{"formula": "ordered HfSe1.25Te0.75", "sg": "Cm, monoclinic", "case": "Cm configuration, 50% heteroatomic pairs", "xc": "r2SCAN meta-GGA", "calculated energy gap [eV]": 0.00}
{"formula": "PtCu3", "sg": "Pm-3m", "xc": "revTPSS", "N(E) within ~0.2 eV of EF [states/eV per atom]": 0.456}
{"formula": "Al2O6ScY", "sg": "P-3m1, trigonal", "xc": "DFT (PBE)", "mean atomic volume [A^3/atom]": 11.3}
{"formula": "CSSn2", "sg": "P6_3/mmc, hexagonal", "xc": "DFT (PBE)", "N(E) within ~0.2 eV of EF [states/eV per atom]": 0.317}
{"formula": "AlB2N6Sc3", "sg": "Amm2, orthorhombic", "xc": "rev-vdW-DF2", "mean atomic volume [A^3/atom]": 11.5}
{"formula": "BeCd2MgS4", "sg": "P3m1, trigonal", "xc": "r2SCAN meta-GGA", "average electron effective mass [m_0]": 0.25}
{"formula": "Ca2FeSbO6", "sg": "P21/m", "case": "+1.5% biaxial strain in the (100) plane", "xc": "DFT (PBE)", "remark": "not the ground state", "net magnetic moment μ [μB per atom]": 0.48}
{"formula": "Al4As4InSb", "sg": "Imm2, orthorhombic", "case": "uniaxial strain ∥ [100]: -1.2%", "xc": "DFT-LDA", "mean atomic volume [A^3/atom]": 24.5}
{"formula": "As4Mg2SiSn", "sg": "C2, monoclinic", "xc": "DFT (PBE)", "average electron effective mass [m_0]": 0.08}
{"formula": "Hf2LaNaO6", "sg": "Imm2, orthorhombic", "xc": "r2SCAN meta-GGA", "mean atomic volume [A^3/atom]": 13.1}
{"formula": "BeSiZr", "sg": "P6_3/mmc, hexagonal", "case": "(10-10) biaxial strain, ε = -0.75%", "xc": "revTPSS", "mean atomic volume [A^3/atom]": 14.2}
{"formula": "Mg2Co3Ni3C2", "sg": "P-4m2", "case": "-1.5% biaxial strain in the (001) plane", "xc": "DFT-LDA", "unit cell dimension a [Å]": 3.653, "c-axis lattice parameter [Å]": 7.515, "volumetric mass density [g/cm³]": 7.044, "⟨dNN⟩ [Å]": 1.988, "distance from nickel to the closest atom in its first coordination shell [Å]": 1.827, "maximum first-shell Ni–neighbour separation r_max [Å]": 1.876}
{"formula": "CRe3Sn", "sg": "Pm-3m, cubic", "xc": "DFT (PBEsol)", "N(E) within ~0.2 eV of EF [states/eV per atom]": 1.015}
{"formula": "Bi2Mg", "sg": "P6/mmm, hexagonal", "xc": "r2SCAN meta-GGA", "remark": "doubtful", "N(E) within ~0.2 eV of EF [states/eV per atom]": 0.550, "mean Fermi speed [10⁵ m/s]": 9.423}
{"formula": "PbSSeSn", "sg": "Pmm2, orthorhombic", "xc": "DFT (PBEsol)", "remark": "doubtful: it includes the strain energy of another functional's geometry", "ΔHf [eV per atom]": -0.47}
{"formula": "B5N8Sc3", "sg": "Pmm2, orthorhombic", "case": "keeping the Al3B5N8 lattice", "xc": "DFT-LDA", "N(E) within ~0.4 eV of EF [states/eV per atom]": 0.115}